Compound	Space group	System	Theory	Maximum long-time d-shell magnetic moment in the paramagnetic phase [μB]	Highest instantaneous on-site magnetic moment of the d electrons [μB]	m*/m_band
hexagonal CCr2Sn	P63/mmc	at the lattice parameters of V2CSn	PBEsol+DMFT	0.736	2.086	1.726